Simulation summary

Formula  Case  Functional  Remark  Result
amorphous Al$_2$O$_3$ surface with an OH density of 7.2 nm⁻²  inhibitor layer of aniline (bound by aniline + OH* → C6H6N* + H2O), in-plane cell area 1.11 nm²  r2SCAN+rVV10  this method missed its lab check on layers' densities and losses; one patch of a glass that a learned potential made; the full layer is unfavourable at 200 °C and 100 Pa; the slab has a lower form  full-layer coverage, until sites run out or further molecules gain over 0.6 eV less than the first 4.5 molecules per nm²
clean W(110)  inhibitor layer of acetic acid (bound by AcOH → C2H3O2* + ½ H2), in-plane cell area 1.48 nm²  RPBE//r2SCAN+rVV10  r2SCAN+rVV10 missed its lab check on layers' densities and losses  full-layer coverage, until sites run out or further molecules gain over 1.6 eV less than the first 6.7 molecules per nm²